Computed values

- MoW3S4Se4 [Pm]: GFN1-xTB (tight binding) (remark: doubtful: it includes the strain energy of another functional's geometry) energy of mixing from WSSe and MoSSe in the Pnnm structure -23.13 meV/atom